Computed values

At the PBEsol on rescaled r²SCAN geometries (VASP) level, Ru-site Ta at the (111) ISF in Ru [Fm-3m] (remark: not checked against measurements) shows a segregation energy (on the site nearest the fault plane, negative if bound) of 0.218 eV and a segregation energy (on the lowest site near the fault, negative if bound) of -0.047 eV.
At the HSE06 on r²SCAN geometries (VASP) level, substitutional C on the Si site at the (4,1) stacking fault on the (0001) plane in SiC [P63mc] (polytype 4H, Zhdanov numbers along the outward normal of the Si face, net charge 0) (remark: not checked against measurements) shows a segregation energy (on the site nearest the fault plane, negative if bound, from the bulk's cubic site) of 0.018 eV and a segregation energy (on the lowest site near the fault, negative if bound, from the bulk's cubic site) of -0.012 eV.
At the PBEsol on r²SCAN geometries level, Te on Mo's site at the top of the slip by 1/2[1-11] on (110) in Mo [Im-3m] (remark: not checked against measurements; the reference site may not be converged) shows a segregation energy (on the site nearest the fault plane, negative if bound) of -0.990 eV.
According to PBEsol on r²SCAN geometries, Os on Nb's site at the coherent twin boundary on (112) in Nb [Im-3m] (after sliding sideways from the ideal structure) (remark: not checked against measurements) has a segregation energy (on the site nearest the fault plane, negative if bound) of 0.242 eV and a segregation energy (on the lowest site near the fault, negative if bound) of 0.100 eV.
At the r2SCAN level, Cu-site Zn at the (111) ESF in Cu [Fm-3m] (remark: not checked against measurements) shows a segregation energy (on the site nearest the fault plane, negative if bound) of -0.021 eV and a segregation energy (on the lowest site near the fault, negative if bound) of -0.026 eV.
According to HSE06 on r²SCAN geometries (VASP), Y solute atom at an Ga lattice site, coherent TB on (111), in GaAs [F-43m] (rotational twin, defect charge q = 0) (remark: not checked against measurements) has a segregation energy (on the site nearest the fault plane, negative if bound) of -0.071 eV and a segregation energy (on the lowest site near the fault, negative if bound) of -0.110 eV.
According to PBEsol on rescaled r²SCAN geometries (VASP), O interstitial at the (111) intrinsic stacking fault in Si [Fd-3m] (charge state 0) (remark: not checked against measurements) has a segregation energy (on the lowest site in the fault, negative if bound) of -0.006 eV.
According to RPBE on r²SCAN geometries, interstitial N at the coherent twin boundary on (112) in W [Im-3m] (remark: not checked against measurements; may not be converged with the cell's size) has a segregation energy (on the lowest site in the fault, negative if bound) of -1.617 eV.